DFT results

PBEsol gives Si: the Si(001) surface with 2 C and 1 O added, structure c2a969 an E − E_initial of -0.07 eV.